DFT results

BiCdO2Cl (P2_1/m) by r²SCAN+rVV10 -> maximum eigenvalue of the hole effective-mass tensor 7.52 m0, VB1–VB2 splitting at the VBM 0.69 eV, minimum energy separation to the next conduction band for states near the CBM 0.89 eV, smallest energy separation to the next band among states near the valence band maximum 0.33 eV